zinc-blende gallium monoarsenide (F-43m, #216), O_As-V_Ga complex, net spin 1 μB at charge -1 and 0 μB at charge -2; HISS (remark: such values missed their lab check); Franck–Condon relaxation energy in charge state -1 after a vertical transition from charge state -2: 0.24 eV; Huang–Rhys factor on the q = -1 potential energy surface, starting from the q = -2 structure: 18; effective harmonic phonon energy of the q = -1 potential energy curve in the -1/-2 configuration coordinate diagram: 12 meV; Franck–Condon relaxation energy in charge state -2 after a vertical transition from charge state -1: 0.37 eV; Huang–Rhys factor on the q = -2 potential energy surface, starting from the q = -1 structure: 26; effective harmonic phonon energy of the q = -2 potential energy curve in the -1/-2 configuration coordinate diagram: 14 meV